First-principles data

Rb4WO5 in I4; DFT (PBEsol); formation energy -1.93 eV atom⁻¹
cesium indium chloride (Cs<sub>2</sub>InCl<sub>5</sub>) in P4/mmm, No. 123; SevenNet-l3i5 (machine-learned potential); formation energy -1.65 eV atom⁻¹
InBi2Se4 in R-3m; r2SCAN+rVV10; formation energy -0.44 eV atom⁻¹
SrCu3Al2 in P6/mmm; r2SCAN meta-GGA; formation energy -0.21 eV atom⁻¹
Al2 B5 In1 N8 in P3m1, No. 156; HSE06+D3(BJ); formation energy -0.19 eV atom⁻¹
hafnium niobium chromium nitride (Hf<sub>4</sub>NbCrN<sub>6</sub>) in Amm2, No. 38; DFT (PBEsol); formation energy -1.48 eV atom⁻¹
Au2 Ba1 S3 Se1 Si1 in C2, No. 5, C2 ordering, 40% unlike pairs; DFT-LDA (remark: doubtful: it includes the strain energy of another functional's geometry); formation energy -0.85 eV atom⁻¹
MnIr<sub>3</sub>Ga<sub>4</sub> intermetallic in Im-3m, No. 229; PET-OMat-S (machine-learned potential) (remark: not the ground state); formation energy -0.29 eV atom⁻¹
Sn3Pb3Se5Te in P4mm; r2SCAN meta-GGA; formation energy -0.49 eV atom⁻¹
Sc6TiV3Ag2 in I4mm; DFT (PBEsol) (remark: not the ground state; doubtful); formation energy 0.10 eV atom⁻¹
rubidium selenide (Rb<sub>2</sub>Se<sub>5</sub>) in C2/m, No. 12; WC; formation energy -0.69 eV atom⁻¹
cobalt silver platinum antimonide (Co<sub>3</sub>AgPt<sub>2</sub>Sb<sub>6</sub>) in R-3, No. 148; HSE06 hybrid DFT (remark: doubtful: it includes the strain energy of another functional's geometry); formation energy -0.13 eV atom⁻¹
Mg5 S2 Te4 Zn1 in Cm, No. 8; PET-OMat-S (machine-learned potential); formation energy -0.95 eV atom⁻¹
IrNi3Au6Al2 in P3m1; r2SCAN+rVV10; formation energy 0.00 eV atom⁻¹
As2 In5 P2 Sb1 in C2, No. 5; GAM; formation energy -0.07 eV atom⁻¹
Al5SiS4 in I4/m; rMS-RPBEl (remark: doubtful: it includes the strain energy of another functional's geometry); formation energy -0.37 eV atom⁻¹
Ag3BiO4 in I-42m; DFT (PBEsol); formation energy -0.25 eV atom⁻¹
MoCr2InB4 in Pmmm; N12; formation energy -0.42 eV atom⁻¹
IrNiCu<sub>2</sub> intermetallic in C2/m, No. 12; vdW-DF-cx (remark: doubtful: it includes the strain energy of another functional's geometry); formation energy 0.07 eV atom⁻¹
Nb1 S2 Se4 V2 in P3m1, No. 156, FM spin arrangement; r2SCAN+D3(BJ) (remark: doubtful: it includes the strain energy of another functional's geometry); formation energy -0.99 eV atom⁻¹
RhCuAl6 in P-6m2; r2SCAN meta-GGA; formation energy -0.31 eV atom⁻¹
Mg3Y4Co2 in P2/m; MS-PBEl (remark: doubtful: it includes the strain energy of another functional's geometry); formation energy -0.13 eV atom⁻¹
C4 Co1 K1 O4 in I-4, No. 82; HSE06 hybrid DFT; formation energy -0.78 eV atom⁻¹
bismuth zirconium oxide (Bi<sub>4</sub>Zr<sub>3</sub>O<sub>12</sub>) in I4/mmm, No. 139; MACE-MPA-0+D3(BJ) (machine-learned potential); formation energy -2.28 eV atom⁻¹
Cd5 Mg1 Se4 Te2 in P3m1, No. 156; DFT (PBEsol); formation energy -0.59 eV atom⁻¹
MnCo<sub>3</sub> intermetallic in P4/mmm, No. 123; RPA@PBEsol (remark: doubtful: it includes the strain energy of another functional's geometry); formation energy 0.02 eV atom⁻¹
Ba1 H1 O2 V1 in P4/mmm, No. 123; SCAN+rVV10; formation energy -2.30 eV atom⁻¹
Ta<sub>2</sub>Nb<sub>3</sub> intermetallic in I4/mmm, No. 139; HSE06 hybrid DFT; formation energy 0.00 eV atom⁻¹
Zr<sub>2</sub>CoZn intermetallic in P4/mmm, No. 123; PET-OMat-S (machine-learned potential) (remark: not the ground state); formation energy -0.28 eV atom⁻¹
MgCd3Se2Te2 in Cmm2; r2SCAN meta-GGA; formation energy -0.79 eV atom⁻¹
Hg5 Pb3 S7 Se1 in P3m1, No. 156; r2SCAN meta-GGA (remark: doubtful); formation energy -0.29 eV atom⁻¹
cesium potassium manganese oxide (CsK<sub>2</sub>MnO<sub>4</sub>) in I-42m, No. 121; r2SCAN meta-GGA; formation energy -1.88 eV atom⁻¹